Computed values

A N_i-Ge_Si pair in Si-I (charge 0, spin 1/2, about Cs symmetry, nucleus: Ge with 4 Si at 2.41 to 2.49 Å, part of the defect, 3.98 Å from the atom with the most spin) was studied in r²SCAN on HSE06 geometries, where its Voronoi spin population of the atom equals 0.001 electrons.